Computed values

A surface Mo atom (bonded to O and 10 Mo, and to Cl of the adsorbate; 1.0 Å below the adsorbate-free surface's top heavy atom; one of 2 alike) beside intact adsorbed HfCp2Cl2 on O-covered Mo(110) (0.50 ML, threefold sites, 2×1) (surface coverage 0.89 nm⁻²) was studied in RPBE ΔSCF on r²SCAN+rVV10 geometries (remark: its lab check passed, but had no case like this), where its BE(Mo 3d5/2) relative to the Fermi edge with single-line experimental calibration equals 228.04 eV and its ΔE<sub>B</sub>(Mo 3d5/2) relative to the substrate line equals 0.15 eV.